Computed values

compound	symmetry	system	theory	remark	result
(100)-oriented MgAl2O4 surface	Fd-3m	spinel structure, 16.2 Å slab, relaxed in the 1×1 cell, a corrugated cut whose sides interlock by 0.22 Å, with O outermost on both sides, for the O atom 0.29 Å below the outermost atom	DFT-r2SCAN	the slab may have begun to change phase, so it may depend on the thickness	outward displacement from the bulk site -0.31 Å; lateral displacement from the bulk site 0.69 Å; Bader charge -1.65 e; shortest O-Al distance 1.726 Å
Mo at an Ru site in a-Ru50Ta50	-	averaged over sites	RPBE on r²SCAN geometries	not checked against measurements; a learned potential made the glass; only 2 sites gave a value	substitution energy (against bulk Mo and bulk Ru) 0.63 eV
interstitial La in amorphous Ta2O5	-	net charge +3, mean of the cells	DFT-r2SCAN	a learned potential made the glass	Bader charge of La (at the start of migration) 2.27 e; net spin moment (at the start of migration) 0 μB; distance from La to its nearest atom (at the start of migration) 2.32 Å; strain energy of the glass (at the start of migration) 2.77 eV
W(110) (clean surface)	-	reaction Ru(tmm)(CO)3 → C7H5O3Ru* + H* (by C-H scission; Ru(tmm)(CO)3 = tricarbonyl(trimethylenemethane)ruthenium) at a full inhibitor layer of pyridine (bound by pyridine → C5H4N* + ½ H2; 4.7 per nm²), less one molecule per cell,, A = 1.48 nm² per cell	r²SCAN+rVV10	not checked against measurements; the inhibitors move aside, over an unknown barrier; the top may be a constrained point on the way into the layer	transition-state energy (relative to the separated reactants) 0.13 eV; shift of the transition-state energy by the inhibitor (inhibited less uninhibited surface, each at its best site) 5.91 eV
reaction WF(NH2)(g) + e⁻ → WF⁺(g) + NH2(g) + 2e⁻	-	-	r²SCAN-D4//ωB97X-D3(BJ)	not checked against measurements; a ground state's spin is unsure	thermochemical threshold energy at 0 K 12.10 eV
Si28B6P4O75 glass (a borophosphosilicate with Si, B and P in the atomic proportions 14:3:2)	-	reaction B-O + NH3 → B-NH2 + H-O of one molecule with one B-O bond, one typical site, d(B–O) = 1.36 Å, ∠B–O–Si = 127°, attacked B coordination 3 O, leaving O coordination 1 B + 1 Si	PBE0-D3(BJ) on r²SCAN+rVV10 geometries	not checked against measurements; the glass is a bond-switching model	energy of the molecule beside the bond before it reacts (relative to the free gas and the empty glass) -0.82 eV
cubic (zinc blende) Al0.75Sc0.25N with 12.5 cation% substitutional Be and compensating N vacancies (4.17% of N sites)	-	σ = 0, single SQS configuration, Al30Sc12Be6N46	DFT-PBEsol	not checked against measurements	energy relative to the wurtzite phase 77.4 meV per formula unit
amorphous SiO2 with 4.1×10¹⁴ OH/cm²	-	triethylaluminium adsorbed on a full inhibitor layer of (dimethylamino)trimethylsilane (bound by SiMe3(NMe2) + H* → SiC3H9* + C2H7N; 2.8 per nm²), A = 1.45 nm² per cell	ωB97M-V//r²SCAN+rVV10	not checked against measurements; one patch of a glass that a learned potential made; the slab has a lower form	molecular adsorption energy (negative if bound) -0.79 eV
zinc-blende AlAs	F-43m	Co substituting for Al, charge state -1, 3 unpaired electrons, free-carrier scattering neglected, defect concentration 1 × 10²⁰ cm⁻³	r²SCAN + T-matrix and Boltzmann transport	this method missed its lab check on dopants that give free carriers; the defect's scattering is probably a little low; leaves out scattering by the defect's spin or reorientation	lattice thermal conductivity at 200 K 87.1 W/(m K); lattice thermal conductivity at 400 K 46.6 W/(m K); lattice thermal conductivity at 600 K 31.3 W/(m K)
surface step Ru(CH2CHCHCH2)* + O* → Ru* + CH2CHCHCH2O* on the Ru(10-11) surface	-	-	optB88-vdW//rev-vdW-DF2	the same calculation in rev-vdW-DF2 missed its lab check; only an estimate, as no saddle converged	activation barrier from the separately adsorbed reactants 1.88 eV
ZrO2/SiO2 on Si(001)	-	model's 3 O atoms bonded to two Zr and one Si in the amorphous SiO2 on the channel's lower face in a stack	PBEsol on HSE06 geometries	atoms' shifts narrowly missed their lab check; one small model of the interface; includes this model's interface dipole	mean initial-state O 1s binding-energy shift (relative to the mean line inside the amorphous SiO2 on the channel's upper face) 0.17 eV; lowest initial-state O 1s binding-energy shift (relative to the mean line inside the amorphous SiO2 on the channel's upper face) 0.02 eV; highest initial-state O 1s binding-energy shift (relative to the mean line inside the amorphous SiO2 on the channel's upper face) 0.32 eV
amorphous In-Zn oxide (In:Zn = 5:1)	-	O atom (bonded to 2 In and 1 Zn; 2.62 Å from the defect) at interstitial H (charge -1; as a hydroxyl; nearest metals Zn at 2.5 Å, In at 2.6 Å, In at 2.8 Å, In at 2.9 Å and In at 2.9 Å)	DFT-r2SCAN	not checked against measurements; a learned potential made the glass; it may ionize in a larger cell; metals trap two of the electrons, and in HSE06 such forms are almost never as stable as charge +1; includes a lasting rearrangement of the glass; without the cell's charged background, about 0.2 eV higher per unit of positive charge; with the core hole its sign may differ	initial-state O 1s binding-energy shift (relative to its element's mean in the defect-free film) -0.15 eV; initial-state O 1s binding-energy shift (relative to the same atom without the defect) 0.05 eV
polar orthorhombic (Pca21) HfO2 with Mg on 3.12% of the cation sites and compensating vacancies on 1.56% of the O sites	-	clamped to the polar phase's (001) plane at +1% biaxial strain, in its own lowest orientation, one quasi-random Hf31MgO63 cell	r²SCAN+rVV10	-	mean Bader charge of Mg 1.77 e; mean Bader charge of Hf 2.73 e; mean Bader charge of O -1.37 e
(0001) GaN capped with Al2O3	-	O atom (bonded to 3 Al at 1.75 to 1.97 Å; 2.1 Å from the defect's centre; 3.2 Å into the amorphous Al2O3 from the interface at the Ga face (0001) of GaN) at an O vacancy (charge +2; 3.6 Å into the amorphous Al2O3 from the interface at the Ga face (0001) of GaN) in a stack	r²SCAN ΔSCF on HSE06 geometries	atoms' shifts narrowly missed their lab check; one small model of the interface; the glass has partly ordered; includes a wider rearrangement of the stack	core-level O 1s binding-energy shift (relative to the mean line inside the amorphous Al2O3 without the defect) 0.38 eV
gaseous PH(OH)⁻	-	singlet, anion of: hydrido(hydroxo)phosphorus	ωB97X-D3(BJ)	-	Hirshfeld charge on the P atom -0.62 e; Hirshfeld charge on the lone H on the central P -0.11 e; Hirshfeld charge on the hydroxo ligand -0.27 e
rutile TiO2 with 1 Al for Ti and 1 Ta for Ti in 8 formula units	-	lowest arrangement found, (110) film at -2% biaxial strain, space group Cm, the ideal rutile cell's axes a ≤ b	DFT (LDA)	the same calculation in PBEsol on the r2SCAN+rVV10 structure missed its lab check; for one orientation of the dopants	optical permittivity along a 6.33; optical permittivity along b 6.33; optical permittivity along c 7.35
gas-phase reaction P(NEt2)3 + NH3 → P(NH2)(NEt2)2 + HNEt2	-	-	ωB97M(2)//PBE0-D3(BJ)	not checked against measurements; the barrier from the reactants' complex may be much higher	activation enthalpy at 298 K (one step, from separated reactants) 212.9 kJ/mol
zinc-blende GeSi	-	Re substituting for Si, modeled as ordered, charge state q = -1, no phonon scattering by electrons or holes	PBEsol (partly with r²SCAN force constants) + T-matrix and Boltzmann transport	the same calculation in r2SCAN missed its lab check on dopants that give free carriers; the real, disordered material conducts heat much less well	lattice thermal conductivity at 300 K (1e17 defects/cm³) 107 W/(m K); lattice thermal conductivity at 300 K (1e18 defects/cm³) 96.4 W/(m K); lattice thermal conductivity at 300 K (1e19 defects/cm³) 71.0 W/(m K); lattice thermal conductivity at 300 K (1e20 defects/cm³) 35.7 W/(m K); lattice thermal conductivity at 300 K (1e21 defects/cm³) 12.4 W/(m K)
hydroxylated (001) face of monoclinic-phase HfO2 bearing 7.6 bridging OH groups per square nanometer	-	Cl atom (in ClMoO2; bonded to Mo; accepting an H bond from O) of the adsorbed product of the step O-H* + MoO2Cl2 → O-MoO2Cl* + HCl, coverage 0.95 × 10¹⁴ cm⁻²	PBEsol ΔSCF on r²SCAN+rVV10 geometries	its lab check passed, but had no case like this; the product may have lower forms	core-level Cl 2p3/2 binding energy (from the vacuum level of the adsorbate-free surface, calibrated to one measured line) 203.69 eV
the gas-phase dissociative ionization e⁻ + Mo(NtBu)2Br2 → Mo(NtBu)Br2 + NtBu⁺ (rearranged) + 2 e⁻	-	-	B2GP-PLYP-D3(BJ)//ωB97X-D3(BJ)	not checked against measurements; the double hybrid and the other functionals disagree	thermochemical threshold energy at 0 K 11.19 eV
glassy InGaZnO4	-	Zn atom (neighbours O at 1.97, 2.00, 2.05 and 2.11 Å; nearest metal In at 2.98 Å; 1.86 Å from the defect) at an O vacancy (charge +2; the missing O was bonded to 1 In, 1 Ga and 2 Zn; nearest metals Zn at 1.9 Å, Ga at 2.4 Å, Zn at 2.5 Å, In at 2.6 Å and Ga at 3.4 Å)	DFT-r2SCAN	such values missed their lab check; a learned potential made the glass; includes a lasting rearrangement of the glass	quadrupole coupling C_Q of ⁶⁷Zn -13.0 MHz; field-gradient asymmetry η 0.43
adsorbate-free Cu2O(111)	-	ordered monolayer of the alcohol C12H26O (R-OH → RO* + H*, R = dodecyl, H* on a surface anion), molecules packed at 3.23 per nm², 1 to a cell	rev-vdW-DF2	this kind of calculation missed its lab check; a non-stoichiometric surface may be more stable; protons moved, so the layer isn't quite the equation's product; includes a rearrangement of the surface	monolayer thickness (from the uncoated surface's top atom to the molecules', not counting H) 10.4 Å
TiSi2	Fddd	no deviation from stoichiometry, a = shortest and c = longest cell edge	PBEsol + transition-state theory with r²SCAN vibrations	the same calculation in r2SCAN missed its lab check on diffusion in compounds; leaves out a mechanism that could be faster; a lower path may exist	Arrhenius activation energy at 300 °C of the net-transport (not tracer) diffusivity of Si (along a) 2.54 eV; log10 of the net-transport (not tracer) diffusivity of Si in cm²/s at 100 °C (along a) -35.7; log10 of the net-transport (not tracer) diffusivity of Si in cm²/s at 300 °C (along a) -23.7; log10 of the net-transport (not tracer) diffusivity of Si in cm²/s at 400 °C (along a) -20.4
BaPt2Cd4	P42/mnm	r2SCAN-relaxed structure	r²SCAN+SOC + Boltzmann transport with a constant mean free path	the same calculation in r2SCAN missed its lab check	ordinary weak-field Hall coefficient at 295 K (negative if electron-like) (field along a) 1.01 ×10⁻¹⁰ m³/C; ordinary weak-field Hall coefficient at 295 K (negative if electron-like) (field along c) 0.185 ×10⁻¹⁰ m³/C; ordinary weak-field Hall coefficient at 295 K (negative if electron-like) (averaged over directions) 0.738 ×10⁻¹⁰ m³/C